Computed values

We ran r2SCAN meta-GGA on tetragonal SiS2 [I-42d] and found that its aa component of the lattice thermal conductivity tensor at 300 K (BTE with r2SCAN force constants) is 13.50 W/mK, its κ_lat,b (300 K, BTE, r2SCAN) is 13.50 W/mK, its κL along c at 300 K (r2SCAN-BTE) is 16.58 W/mK, its phonon mean free path at which the normalized cumulative κL reaches 0.5 (BTE with r2SCAN, T = 300 K) is 45.9 nm, its direction-averaged phonon thermal conductivity of the isotopically pure crystal at 300 K from the Boltzmann transport equation with r2SCAN is 14.80 W/mK and its τ_4ph⁻¹/τ_tot⁻¹ for heat-carrying modes (r2SCAN-BTE, T = 300 K) is 9.9 %.